First-principles data

Task: estimate the r2SCAN meta-GGA result for La2Lu2N3F3 (Pm).
Answer: me* 0.78 mₑ

Task: estimate the DFT (PBE) result for In2Ga5AlN8 (indium gallium aluminum nitride) (P3m1) (ε_biax = -1.6% in the (0001) plane).
Answer: me* 0.13 mₑ

Task: estimate the GFN1-xTB (tight binding) result for 4H-SiC ((0001)-plane biaxial strain: +2%, cell clamped out of plane).
Answer: me* 0.55 mₑ
As measured, unstrained SiC (4H, P63mc) has an electron mass of 0.36 m_e (300 K).

Q: What does GLLB-SC give for B1 RbI?
A: The me* is 0.38 mₑ.
Experimentally, it has an electron mass of 0.72 m_e (polaron mass, cyclotron resonance).